monoclinic SrSe₂ [C2/c] by r²SCAN => atomic volume 29.4 Å^3/atom
trigonal RbLiHfF₆ [P312] by LAK => atomic volume 16.6 Å^3/atom
monoclinic KNa₂PO₃S [Cm], biaxial ε∥ = -1%, (001) plane by MACE-MPA-0 (machine-learned potential) => atomic volume 17.0 Å^3/atom
Ti3Zn2Ga [P4/mmm], -1.5% biaxial strain in the (001) plane by r²SCAN => atomic volume 15.1 Å^3/atom